Nb4Co3Ni3Cu2 (Pm, No. 6), -0.8% isotropic strain within the (001) plane by r²SCAN+SOC → calculated bandgap 0.0 eV
BaRuPtO6 (P-31m) by r2SCAN → calculated bandgap 0.0 eV